Simulation summary

double perovskite Ca2CoTeO6 / r2SCAN+U / Ca root mean square displacement (1D RMSD) at 0 K 0.048 Å / Co root mean square displacement (1D RMSD) at 0 K 0.040 Å / Te root mean square displacement (1D RMSD) at 0 K 0.028 Å / O root mean square displacement (1D RMSD) at 0 K 0.056 Å
SrAu2Al2 (P4/nmm) / r2SCAN / Sr root mean square displacement (1D RMSD) at 0 K 0.043 Å / Au root mean square displacement (1D RMSD) at 0 K 0.037 Å / Al root mean square displacement (1D RMSD) at 0 K 0.055 Å
CaScO(BO3) (Pnma) / r2SCAN / Ca root mean square displacement (1D RMSD) at 0 K 0.046 Å / Sc root mean square displacement (1D RMSD) at 0 K 0.043 Å / B root mean square displacement (1D RMSD) at 0 K 0.053 Å / O root mean square displacement (1D RMSD) at 0 K 0.058 Å
RbCaH3 (Pm-3m) / r2SCAN / Rb root mean square displacement (1D RMSD) at 0 K 0.056 Å / Ca root mean square displacement (1D RMSD) at 0 K 0.054 Å / H root mean square displacement (1D RMSD) at 0 K 0.175 Å
Re3P4 (C2/m) / r2SCAN / Re root mean square displacement (1D RMSD) at 0 K 0.025 Å / P root mean square displacement (1D RMSD) at 0 K 0.042 Å
Rb3(CO3)F (R-3c) / r2SCAN / Rb root mean square displacement (1D RMSD) at 0 K 0.055 Å / C root mean square displacement (1D RMSD) at 0 K 0.062 Å / O root mean square displacement (1D RMSD) at 0 K 0.079 Å / F root mean square displacement (1D RMSD) at 0 K 0.070 Å
Hg3Se2Cl2 (I213) / r2SCAN+rVV10 / Hg root mean square displacement (1D RMSD) at 0 K 0.045 Å / Se root mean square displacement (1D RMSD) at 0 K 0.047 Å / Cl root mean square displacement (1D RMSD) at 0 K 0.067 Å
Mg2HgTe3 (Cc) / r2SCAN+rVV10 / Mg root mean square displacement (1D RMSD) at 0 K 0.064 Å / Hg root mean square displacement (1D RMSD) at 0 K 0.048 Å / Te root mean square displacement (1D RMSD) at 0 K 0.044 Å
PrRhSn (P-62m) / r2SCAN / Pr root mean square displacement (1D RMSD) at 0 K 0.036 Å / Rh root mean square displacement (1D RMSD) at 0 K 0.040 Å / Sn root mean square displacement (1D RMSD) at 0 K 0.036 Å
YSn2 (Cmcm) / r2SCAN / Y root mean square displacement (1D RMSD) at 0 K 0.040 Å / Sn root mean square displacement (1D RMSD) at 0 K 0.040 Å
AgCuSe (Cmcm) / r2SCAN / Ag root mean square displacement (1D RMSD) at 0 K 0.061 Å / Cu root mean square displacement (1D RMSD) at 0 K 0.057 Å / Se root mean square displacement (1D RMSD) at 0 K 0.047 Å
K6CuSi2O8 (P-1) / r2SCAN / K root mean square displacement (1D RMSD) at 0 K 0.061 Å / Cu root mean square displacement (1D RMSD) at 0 K 0.043 Å / Si root mean square displacement (1D RMSD) at 0 K 0.046 Å / O root mean square displacement (1D RMSD) at 0 K 0.064 Å
CrB-type SrGe (Cmcm) / r2SCAN / Sr root mean square displacement (1D RMSD) at 0 K 0.044 Å / Ge root mean square displacement (1D RMSD) at 0 K 0.045 Å
CrBO3 (R-3c) / r2SCAN+U / Cr root mean square displacement (1D RMSD) at 0 K 0.035 Å / B root mean square displacement (1D RMSD) at 0 K 0.049 Å / O root mean square displacement (1D RMSD) at 0 K 0.050 Å
La2O2(CO3) (C2/c) / r2SCAN / La root mean square displacement (1D RMSD) at 0 K 0.032 Å / C root mean square displacement (1D RMSD) at 0 K 0.052 Å / O root mean square displacement (1D RMSD) at 0 K 0.063 Å
LiYbF4 (I41/a) / r2SCAN / Li root mean square displacement (1D RMSD) at 0 K 0.082 Å / Yb root mean square displacement (1D RMSD) at 0 K 0.031 Å / F root mean square displacement (1D RMSD) at 0 K 0.061 Å
CaAuAl (Pnma) / r2SCAN / Ca root mean square displacement (1D RMSD) at 0 K 0.052 Å / Au root mean square displacement (1D RMSD) at 0 K 0.035 Å / Al root mean square displacement (1D RMSD) at 0 K 0.056 Å
LaY3O6 (Ia-3) / r2SCAN / La root mean square displacement (1D RMSD) at 0 K 0.033 Å / Y root mean square displacement (1D RMSD) at 0 K 0.034 Å / O root mean square displacement (1D RMSD) at 0 K 0.056 Å
BaGeTeO6 (P312) / r2SCAN / Ba root mean square displacement (1D RMSD) at 0 K 0.038 Å / Ge root mean square displacement (1D RMSD) at 0 K 0.035 Å / Te root mean square displacement (1D RMSD) at 0 K 0.030 Å / O root mean square displacement (1D RMSD) at 0 K 0.055 Å
Cs3Ho2Br9 (R-3c) / r2SCAN+rVV10 / Cs root mean square displacement (1D RMSD) at 0 K 0.054 Å / Ho root mean square displacement (1D RMSD) at 0 K 0.039 Å / Br root mean square displacement (1D RMSD) at 0 K 0.056 Å
ordered Hg0.75Cd0.25Te (P-43m) / r2SCAN+rVV10 / Hg root mean square displacement (1D RMSD) at 0 K 0.050 Å / Cd root mean square displacement (1D RMSD) at 0 K 0.050 Å / Te root mean square displacement (1D RMSD) at 0 K 0.044 Å
Ba2Mn2Bi2O (P63/mmc) / r2SCAN+rVV10 / Ba root mean square displacement (1D RMSD) at 0 K 0.040 Å / Mn root mean square displacement (1D RMSD) at 0 K 0.047 Å / Bi root mean square displacement (1D RMSD) at 0 K 0.036 Å / O root mean square displacement (1D RMSD) at 0 K 0.063 Å
BaGe (Cmcm) / r2SCAN / Ba root mean square displacement (1D RMSD) at 0 K 0.041 Å / Ge root mean square displacement (1D RMSD) at 0 K 0.047 Å
K5Li2EuF10 (Pnma) / r2SCAN / K root mean square displacement (1D RMSD) at 0 K 0.060 Å / Li root mean square displacement (1D RMSD) at 0 K 0.077 Å / Eu root mean square displacement (1D RMSD) at 0 K 0.034 Å / F root mean square displacement (1D RMSD) at 0 K 0.069 Å
ordered Ge0.5Si0.5O2 (P3121) / r2SCAN / Ge root mean square displacement (1D RMSD) at 0 K 0.037 Å / Si root mean square displacement (1D RMSD) at 0 K 0.043 Å / O root mean square displacement (1D RMSD) at 0 K 0.060 Å
Ba2Ti6O13 (C2/m) / r2SCAN+U / Ba root mean square displacement (1D RMSD) at 0 K 0.038 Å / Ti root mean square displacement (1D RMSD) at 0 K 0.039 Å / O root mean square displacement (1D RMSD) at 0 K 0.056 Å
pyrochlore Tm2Ru2O7 / r2SCAN / Tm root mean square displacement (1D RMSD) at 0 K 0.032 Å / Ru root mean square displacement (1D RMSD) at 0 K 0.029 Å / O root mean square displacement (1D RMSD) at 0 K 0.053 Å
AgIn5Se8 (P-42m) / r2SCAN+rVV10 / Ag root mean square displacement (1D RMSD) at 0 K 0.057 Å / In root mean square displacement (1D RMSD) at 0 K 0.043 Å / Se root mean square displacement (1D RMSD) at 0 K 0.047 Å
Pd5Cu5B2 (F-43m) / r2SCAN / Pd root mean square displacement (1D RMSD) at 0 K 0.036 Å / Cu root mean square displacement (1D RMSD) at 0 K 0.044 Å / B root mean square displacement (1D RMSD) at 0 K 0.065 Å
KNaEuNbO5 (P4/nmm) / r2SCAN / K root mean square displacement (1D RMSD) at 0 K 0.069 Å / Na root mean square displacement (1D RMSD) at 0 K 0.058 Å / Eu root mean square displacement (1D RMSD) at 0 K 0.032 Å / Nb root mean square displacement (1D RMSD) at 0 K 0.033 Å / O root mean square displacement (1D RMSD) at 0 K 0.061 Å
α-Rb2Te / r2SCAN+rVV10 / Rb root mean square displacement (1D RMSD) at 0 K 0.060 Å / Te root mean square displacement (1D RMSD) at 0 K 0.051 Å
RhPSe (P213) / r2SCAN / Rh root mean square displacement (1D RMSD) at 0 K 0.030 Å / P root mean square displacement (1D RMSD) at 0 K 0.042 Å / Se root mean square displacement (1D RMSD) at 0 K 0.034 Å